Calculated properties

According to PBE, TiBe₃ (R-3m, no. 166) has a shear elastic modulus of 108.2 GPa and an E of 253 GPa. At the HSE06 level, ScCrBr₆ (P-31c, no. 163) shows a calculated direct gap E_g^dir of 3.33 eV.